Simulation summary

formula	symmetry	system	functional	remark	result
Fe2Co3Ni3	Pmmm, #47	-	MEAM (force field)	without LO-TO splitting	highest optical phonon frequency at Γ 302 1/cm
InGaTe2	P-6m2	+1.6% biaxial strain in the (0001) plane, other dimensions held	PBE+D3(BJ)	-	⟨dNN⟩ 2.704 Å; shortest center-to-vertex distance in the Te coordination polyhedron 2.731 Å; d_max from Te to its first coordination shell 2.842 Å